Calculated properties

With r2SCAN+D3(BJ), we obtain for substitutional Sb on the P site (next to 3 Al and 1 In) in Al$_{3}$As$_{2}$InP$_{2}$ [Cm, monoclinic] (site fraction 1/8) a substitution energy E$_{sub}$ of 1.08 eV.

Calculations on substitutional Ge on the Te site in NaCl-type tin monotelluride (site fraction 1/16) with HSE06 (remark: doubtful) yield a substitution energy E$_{sub}$ of 1.88 eV.

Calculations on substitutional Cd on the Cu site (site 1 of 3) in Cu$_{5}$Pt$_{3}$ [Cmmm, orthorhombic] (site fraction 1/20) with HSE06 yield a substitution energy E$_{sub}$ of -0.39 eV.

With LDA, we obtain for substitutional Y on the Zr site (site 1 of 2) in B$_{2}$Co$_{3}$Zr [R$\bar{3}$m, rhombohedral] (site fraction 1/6) (remark: doubtful: it includes the strain energy of another functional's geometry) a substitution energy E$_{sub}$ of 0.74 eV.

With HSE06, we obtain for substitutional As on the Zn site in zinc silicate-II (site fraction 1/8) (remark: doubtful: it includes the strain energy of another functional's geometry) a substitution energy E$_{sub}$ of 4.33 eV.

With optB86b-vdW, we obtain for Ga substituting for Si in Hf5Si3 [P63/mcm] (1 in 12) (remark: doubtful: it includes the strain energy of another functional's geometry) a substitution energy E$_{sub}$ of 0.67 eV.

Calculations on Bi substituting for Sn in Al2SnWO8 [Cm] (1 in 4) with optB88-vdW (remark: doubtful: it includes the strain energy of another functional's geometry) yield a substitution energy E$_{sub}$ of 2.76 eV.

Calculations on substitutional Cd on the Si site in hexagonal tungsten disilicide [P6$_{2}$22, hexagonal] (site fraction 1/18) with LAK (remark: doubtful: it includes the strain energy of another functional's geometry) yield a substitution energy E$_{sub}$ of 2.42 eV.

With MS1, we obtain for Er substituting for Al (4-fold site) in theta-Al2O3 [C2/m] (1 in 24) (remark: doubtful: it includes the strain energy of another functional's geometry) a substitution energy E$_{sub}$ of 0.82 eV.

Calculations on substitutional Si on the Ge site in BeGeNa$_{2}$Se$_{4}$ [I$\bar{4}$, tetragonal] (site fraction 1/4) with PBEsol+D3(BJ) (remark: doubtful: it includes the strain energy of another functional's geometry) yield a substitution energy E$_{sub}$ of -0.60 eV.

With LDA, we obtain for a substitutional W impurity in fcc nickel (site fraction 1/27) (remark: doubtful: it includes the strain energy of another functional's geometry) a substitution energy E$_{sub}$ of -0.63 eV.

With r2SCAN+SOC, we obtain for substitutional Ru on the Nb site (site 2 of 2) in NbSe$_{2}$ (niobium diselenide) [P6$_{3}$/mmc, hexagonal] (site fraction 1/16) (remark: doubtful: it includes the strain energy of another functional's geometry) a substitution energy E$_{sub}$ of 1.13 eV.

Calculations on substitutional Ir on the Sr site in SrSnO$_{3}$ (strontium stannate) [Imma, orthorhombic] (site fraction 1/8) with r2SCAN yield a substitution energy E$_{sub}$ of 10.46 eV.

With r2SCAN+SOC, we obtain for substitutional Zn on the Mg site in Ba$_{2}$MgO$_{6}$Pt [Fm$\bar{3}$m, cubic] (site fraction 1/4) a substitution energy E$_{sub}$ of 3.07 eV.

With PBEsol, we obtain for Ag substituting for Cd in CdZn3O4 [Pmn21] (1 in 4) a substitution energy E$_{sub}$ of 2.87 eV.

Calculations on substitutional Zr on the Ca site in Al$_{5}$CaRh [P4/mmm, tetragonal] (site fraction 1/4) with r2SCAN+SOC yield a substitution energy E$_{sub}$ of -1.67 eV.